DFT results

orthorhombic CuSb2 (No. 58); DFT-r2SCAN; nearest-neighbour Cu–Sb distance 2.63 Å
monoclinic C12H14CoN4O6S2 (No. 14); r²SCAN+rVV10; nearest-neighbour Co–N distance 2.03 Å
tetragonal PrMnGe (No. 129); DFT-r2SCAN; nearest-neighbour Mn–Ge distance 2.64 Å; nearest-neighbour Pr–Ge distance 3.14 Å
La2MgIr4Si3 (P-4m2); DFT-r2SCAN; nearest-neighbour Ir–Si distance 2.43 Å; nearest-neighbour Mg–Ir distance 2.57 Å; nearest-neighbour La–Ir distance 3.15 Å
orthorhombic VNi5 (No. 65); DFT-r2SCAN; nearest-neighbour V–Ni distance 2.44 Å; dNN(Ni–Ni) 2.45 Å
cubic Lu3Au3Sb4 (No. 220); DFT-r2SCAN; nearest-neighbour Au–Sb distance 2.76 Å; nearest-neighbour Lu–Au distance 3.00 Å
tetragonal ScPd6Au2 (No. 136); DFT-r2SCAN; nearest-neighbour Pd–Au distance 2.78 Å; nearest-neighbour Sc–Pd distance 2.78 Å
cubic La2AuIn (No. 225); DFT-r2SCAN; nearest-neighbour La–Au distance 3.36 Å; nearest-neighbour La–In distance 3.36 Å
tetragonal Ruddlesden–Popper Ca3Mn2O7; r²SCAN+U; nearest-neighbour Mn–O distance 1.86 Å; nearest-neighbour Ca–O distance 2.27 Å
K2SrNpBr8 (P2/m); r²SCAN+rVV10; nearest-neighbour Np–Br distance 2.74 Å; nearest-neighbour Sr–Br distance 2.92 Å; nearest-neighbour K–Br distance 3.12 Å
Zn2InGa2 (I4/mmm); DFT-r2SCAN; dNN(Zn–Zn) 2.45 Å; nearest-neighbour Zn–Ga distance 2.63 Å; nearest-neighbour Zn–In distance 3.05 Å
orthorhombic Ca3Ag9In2 (No. 71); DFT-r2SCAN; dNN(Ag–Ag) 2.72 Å; nearest-neighbour Ag–In distance 2.82 Å; nearest-neighbour Ca–Ag distance 3.20 Å
trigonal SrGa2Si2 (No. 164); DFT-r2SCAN; nearest-neighbour Ga–Si distance 2.49 Å; nearest-neighbour Sr–Si distance 3.19 Å
triclinic C24H26Co (No. 2); r²SCAN+rVV10; nearest-neighbour C–H distance 1.08 Å; dNN(C–C) 1.38 Å; nearest-neighbour Co–C distance 2.03 Å
Rh2IrGa4 (Cmmm); DFT-r2SCAN; nearest-neighbour Rh–Ga distance 2.56 Å; nearest-neighbour Ir–Ga distance 2.58 Å
BaFeO2Br (C2/m); r²SCAN+U; nearest-neighbour Fe–O distance 1.91 Å; nearest-neighbour Ba–O distance 2.54 Å; nearest-neighbour Ba–Br distance 3.16 Å
BaGa2Si2 (Pnma); DFT-r2SCAN; nearest-neighbour Ga–Si distance 2.48 Å; nearest-neighbour Ba–Si distance 3.30 Å
trigonal Ca2IrZn6 (No. 164); DFT-r2SCAN; nearest-neighbour Ir–Zn distance 2.58 Å; nearest-neighbour Ca–Zn distance 3.02 Å
Ti7Ga2 (P-3m1); DFT-r2SCAN; nearest-neighbour Ti–Ga distance 2.62 Å; dNN(Ti–Ti) 2.64 Å
Ba6Cu3N5 (P42mc); DFT-r2SCAN; nearest-neighbour Cu–N distance 1.85 Å; nearest-neighbour Ba–N distance 2.71 Å
YNi3B2 (P6/mmm); DFT-r2SCAN; nearest-neighbour Ni–B distance 2.11 Å; nearest-neighbour Y–B distance 2.86 Å
monoclinic K3BaPu2O9 (No. 8); DFT-r2SCAN; nearest-neighbour Pu–O distance 1.91 Å; nearest-neighbour Ba–O distance 2.52 Å; nearest-neighbour K–O distance 2.73 Å
tetragonal CuAu4Si (No. 123); DFT-r2SCAN; nearest-neighbour Au–Si distance 2.57 Å; nearest-neighbour Cu–Au distance 2.59 Å
rhombohedral Ba2EuWO6 (No. 148); DFT-r2SCAN; nearest-neighbour W–O distance 1.94 Å; nearest-neighbour Eu–O distance 2.37 Å; nearest-neighbour Ba–O distance 2.75 Å
cubic Ba4Nb3VO12 (No. 229); r²SCAN+U; nearest-neighbour Nb–O distance 1.98 Å; nearest-neighbour V–O distance 2.11 Å; nearest-neighbour Ba–O distance 2.89 Å
rhombohedral AuSn2SeS3 (No. 166); r²SCAN+rVV10; nearest-neighbour Au–S distance 2.37 Å; nearest-neighbour Sn–S distance 2.59 Å; nearest-neighbour Sn–Se distance 2.74 Å
trigonal SrEuAu2P2 (No. 164); DFT-r2SCAN; nearest-neighbour Au–P distance 2.49 Å; nearest-neighbour Eu–Au distance 3.22 Å; nearest-neighbour Sr–P distance 3.29 Å
HfZrNi4 (F-43m); DFT-r2SCAN; dNN(Ni–Ni) 2.43 Å; nearest-neighbour Hf–Ni distance 2.86 Å; nearest-neighbour Zr–Ni distance 2.86 Å
BaCa2MgSe4 (Cmcm); r²SCAN+rVV10; nearest-neighbour Mg–Se distance 2.50 Å; nearest-neighbour Ca–Se distance 2.88 Å; nearest-neighbour Ba–Se distance 3.29 Å
FeRh4In3 (P4/mmm); DFT-r2SCAN; nearest-neighbour Fe–Rh distance 2.61 Å; nearest-neighbour Rh–In distance 2.76 Å
tetragonal Rh2ZnGa (No. 123); DFT-r2SCAN; nearest-neighbour Rh–Ga distance 2.57 Å; nearest-neighbour Rh–Zn distance 2.61 Å
monoclinic Cs2AmO2Cl4 (No. 12); r²SCAN+rVV10; nearest-neighbour Am–O distance 1.73 Å; nearest-neighbour Am–Cl distance 2.66 Å; nearest-neighbour Cs–O distance 3.41 Å